Simulation summary

amorphous multicomponent oxide with In, Ga and Zn cations in a mole ratio of 3:2:1, In atom (bonded to 6 O; 2.55 Å from the defect) at interstitial H (charge +1; as a hydroxyl; nearest metals Ga at 2.4 Å, In at 2.6 Å, Ga at 2.7 Å, Ga at 2.7 Å and In at 3.2 Å); r2SCAN (remark: not checked against measurements; a learned potential made the glass; without the cell's charged background, about 0.2 eV higher per unit of positive charge; with the core hole its sign may differ); initial-state In 1s binding-energy shift (relative to its element's mean in the defect-free film) 0.46 eV; initial-state In 1s binding-energy shift (relative to the same atom without the defect) 0.33 eV